Compound; Space group; System; Theory; Remark; Result
cyclo-C(CHC)CHCHCHCH adsorbed on Ru(10-11); -; -; rev-vdW-DF2; -; "net adsorbate charge (Bader partitioning of the electron density) -0.89 e; ΔΦ upon adsorption (1 adsorbate per 0.93 nm²) -0.88 eV; highest unscaled harmonic adsorbate frequency ω_max 3124 cm-1"
rutile TiO2; -; -2% biaxially strained (110) film, Imma structure; r2SCAN+rVV10; not checked against measurements; theoretical band gap 2.3 eV
low-density a-InGaZnO4 model with ρ = 5.24 g·cm⁻³; -; "Zn atom (neighbours O at 1.89, 1.90, 1.98 and 2.25 Å; nearest metal Ga at 2.70 Å; 4.62 Å from the defect) at an O vacancy (charge +1; the missing O was bonded to 1 In, 1 Ga and 1 Zn; nearest metals Ga at 1.5 Å, Zn at 2.0 Å, In at 2.4 Å, Zn at 3.0 Å and In at 3.6 Å)"; DFT-r2SCAN; "not checked against measurements; a learned potential made the glass; the isotropic part lacks core polarization; this form is never the stable one in HSE06"; "contact hyperfine coupling to the Zn-67 nucleus 23.5 MHz; smallest-magnitude principal value of the ⁶⁷Zn hyperfine tensor 22.3 MHz; principal ⁶⁷Zn hyperfine coupling constant of intermediate magnitude 22.9 MHz; largest-magnitude ⁶⁷Zn A-tensor principal component 25.5 MHz"
molybdenum (Mo); Im-3m; carbon atoms inserted at random interstitial positions, defect-to-lattice-site ratio 12.0:100, frozen ions, orientationally averaged; PBEsol + Kubo-Greenwood; not checked against measurements; "residual (zero-temperature) resistivity 56.4 μΩ·cm; ρ_res/c (c = defect concentration) 4.7 μΩ cm per % of sites"
a free-standing (110) film of 4 cation layers cut from cubic (fluorite, Fm-3m) CeO2; -; bare; one-shot HSE06 on r2SCAN+rVV10 orbitals and geometries; "not checked against measurements; one-shot gaps come out too wide in this compound; the k-mesh can miss a band edge"; "EA (average of both surfaces) 1.61 eV; theoretical band gap (counting any surface states) 4.2 eV"
ordered ZrSb0.5P0.5; P6_3/mmc; r2SCAN-optimized geometry; DFT-r2SCAN; -; average Fermi velocity 4.88 ×10⁵ m/s
2H-WSe2 (P63/mmc) with Ta on 4.17% of the W sites (6.7×10²⁰ cm⁻³); -; bulk layered crystal, periodic array of neutral dopants, at the undoped r2SCAN+rVV10 lattice, no spin-orbit coupling; LAK on r2SCAN+rVV10 geometries; the same calculation in HSE06 missed its lab check; "conductivity effective mass along c for the undoped host with rigid bands at the same hole concentration 1.14 m0; conductivity effective mass perpendicular to c for the undoped host with rigid bands at the same hole concentration 0.730 m0"
gas-phase reaction Ti(NMe2)(OH)3 → Ti(NMe2)(OH)2 + OH; -; -; a collision-limit estimate on CCSD(T)//PBE0-D3(BJ); not checked against measurements; "log10(k∞,max/s⁻¹) at 200 °C -32.0; log10(k∞,max/s⁻¹) at 300 °C -23.4; log10(k∞,max/s⁻¹) at 400 °C -17.3"
aqueous oxidation of the Si-Si bond of Si(AsH2)(SiH3)(OH)-SiH3 (a cluster model of silicon with arsenic) by peracetic acid; -; multistep oxidation in 1 M etchant with 3 extra explicit solvent waters; ωB97M-V/C-PCM//B3LYP-D4; this method missed its lab check; "Gibbs energy of activation at 25 °C taken as the largest increase from the reactants or any preceding minimum 92.5 kJ mol⁻¹; log10 of the reaction rate per bond in 1/s from the Eyring equation at 25 °C with 1 M etchant -3.4"
O vacancy near the interface of orthorhombic Hf0.5Zr0.5O2(100) on amorphous SiO2; -; d = 0.6 Å from interface 1 into a-SiO2, first shell 1 Hf / 1 Si; TASK; "one site in one model; shallow levels aren't counted; includes a wider rearrangement of the stack"; "most stable charge state for EF at the valence band maximum of orthorhombic Hf0.5Zr0.5O2 2 e; lowest-energy charge state with the Fermi level at the conduction-band minimum of orthorhombic Hf0.5Zr0.5O2 0.00 e"
aqueous cleavage of the Si-C bond of SiF-CH2 at a corner of the cage Si4(CH2)6, whose other corners bear H (a cluster model of SiC) by acid hydrolysis with H3O⁺; -; 3 additional explicit water molecules, 1 M etchant, direct pathway without adduct formation; ωB97M-V/C-PCM//B3LYP-D4; "this method missed its lab check; probably too high, as the hydronium must stay beside the bond"; "G(reactant complex) − G(separated reactants) at 25 °C 47.3 kJ mol⁻¹; Gibbs energy of the transition state relative to the separated reactants (Si-O forms, Si-C breaks and 4 H transfers, 25 °C) 177.3 kJ/mol; ΔG of the product complex vs. separated reactants (25 °C) -22.5 kJ mol⁻¹"
H⁻ production by DEA to gas-phase SnHCl3 with SnCl3 as the neutral fragment; -; -; B2GP-PLYP-D3(BJ)//ωB97X-D3(BJ); not checked against measurements; thermodynamic threshold (T = 0 K) 2.33 eV
Cl-covered Si(001)-2×1; -; reaction H(g) + Cl* → HCl(g) (abstraction by a radical) at a surface Ge atom next to Ge, 2.36 nm² cell; RPBE//r2SCAN+rVV10; not checked against measurements; "energy of adsorption before reaction, with negative values for bound states 0.07 eV; energy change on going from the separated reactants to the separated products -1.26 eV; reaction energy from separated reactants to adsorbed products, before desorption -1.26 eV; energy needed to release the adsorbed product into the gas phase 0.00 eV"
Al(N(CH3)2)3Br → Al(N(CH3)2)3 + Br (all species adsorbed, Al3Ta(110), Al termination); -; -; harmonic transition-state theory on RPBE//rev-vdW-DF2; -; "log10 kf(200 °C) in s⁻¹ 9.3; log10 kf(300 °C) in s⁻¹ 10.1; log10 kf(400 °C) in s⁻¹ 10.6; log10 of the backward rate constant in site⁻¹ s⁻¹ at 300 °C and unit coverages 2.7"
elementary step CH3NC* → CH2NC* + H* at the Al/Co-terminated (110) surface of CoAl; -; -; harmonic transition-state theory on optB88-vdW//rev-vdW-DF2; the same calculation in rev-vdW-DF2 missed its lab check on barriers; "log10 kf(200 °C) in s⁻¹ 1.0; log10 kf(300 °C) in s⁻¹ 2.9; log10 kf(400 °C) in s⁻¹ 4.2; log10 of the backward rate constant in site⁻¹ s⁻¹ at 300 °C and unit coverages 3.1"
a free-standing (101) film of 8 cation layers cut from polar orthorhombic (Pca21) ZrO2; -; polar axis c, at -1.5% biaxial strain, with 1 × (OH⁻ added on the positive face and H⁺ added on the negative face) per 36 Å² cell; r2SCAN on r2SCAN+rVV10 geometries; "not checked against measurements; rough, as the bare film leaves this phase"; energy of reaction of the pristine film with H2O, per charge pair formed on its faces (negative if exothermic) -2.931 eV
the reaction 1/2 [IrCl3]2(g) + 3/4 N2H4(g) → Ir(s) + 3/4 N2(g) + 3 HCl(g); -; -; rev-vdW-DF2; this method missed its lab check, putting depositions too far uphill; "reaction energy without zero-point or thermal corrections -2.07 eV; free energy change of the reaction at 200 °C, 1 bar of each gas -4.01 eV; free energy change of the reaction at 300 °C, 1 bar of each gas -4.34 eV; free energy change of the reaction at 400 °C, 1 bar of each gas -4.67 eV"
isolated MgO(100) slab of 8 cation planes built from the B1 (Fm-3m) phase; -; (2×2) cell, 1 NH3(ads)/35 Å² on each side; r2SCAN+rVV10; "not checked against measurements; sensitive to the arrangement of H; the k-mesh can miss a band edge"; depth of the bulk conduction band minimum below the mean vacuum level of the two faces -1.79 eV
cobalt disilicide (CoSi2); Fm-3m; freestanding 0.82 nm (111) film, atomic layers: 8, termination: Si on both faces, as-cut spacing to next Si layer: 1.53 Å; PBEsol on rescaled r2SCAN geometries; this method missed its lab check on elements' work functions; work function Φ 5.67 eV
Td-tungsten(IV) telluride; -; structure optimized with r2SCAN, axes chosen so that c > b > a; DFT-HSE06; "without dispersion, so weakly bound layers or chains may lie too far apart; its Fermi surface is small, so slight doping could change this greatly; this method found a gap on its coarse mesh, which may be false"; "ballistic conductance per unit area across the (001) plane 0.00913 ×10¹⁵ S/m²; ballistic conductance per unit area across the (100) plane 0.0286 ×10¹⁵ S/m²; ballistic conductance per unit area across the (010) plane 0.0257 ×10¹⁵ S/m²; ballistic conductance per unit area across the (110) plane 0.0279 ×10¹⁵ S/m²; ballistic conductance per unit area across the (101) plane 0.0280 ×10¹⁵ S/m²; ballistic conductance per unit area across the (011) plane 0.0240 ×10¹⁵ S/m²"
amorphous In2O3 (a-In2O3); -; "O atom (bonded to 4 In; 2.64 Å from the defect) at an O vacancy holding one H (charge +1; as H on metal; the missing O was bonded to 3 In; nearest metals In at 1.9 Å, In at 2.3 Å, In at 2.4 Å, In at 3.4 Å and In at 4.0 Å)"; LAK on r2SCAN geometries; "such values missed their lab check; a learned potential made the glass; the sign means little, as η is near 1"; ¹⁷O quadrupolar coupling constant C_Q -3.45 MHz
Si(OH)3(CH3) + H2O2 → Si(OH)3(OCH3) + H2O (in water); -; solutes in molecular (undissociated) form, 1 M in pure water, implicit solvation only; ωB97M-V/SMD//B3LYP-D4; checked against only a few measurements; "ΔrG(25 °C) -326.7 kJ mol⁻¹; ΔrE (electronic) -344.3 kJ mol⁻¹"
reaction BC* → B* + C* on Al/Ni-terminated NiAl(110); -; -; harmonic transition-state theory on r2SCAN+rVV10//rev-vdW-DF2; "the same calculation in rev-vdW-DF2 missed its lab check on barriers; the saddle has no imaginary mode on a rigid slab"; "log10 kf(200 °C) in s⁻¹ -2.2; log10 kf(300 °C) in s⁻¹ 0.4; log10 kf(400 °C) in s⁻¹ 2.3; log10 of the backward rate constant in site⁻¹ s⁻¹ at 300 °C and unit coverages -0.6"
Ni substituting for one Ti atom at a depth of 4.7 Å in Si-terminated C54 TiSi2(111); -; shortest axis a, longest axis c; rev-vdW-DF2; "this method missed its lab check on pure metals; the clean surface is partly reconstructed"; energy of substituting an atom from ferromagnetic solid nickel for titanium, with the removed atom going to solid titanium 2.04 eV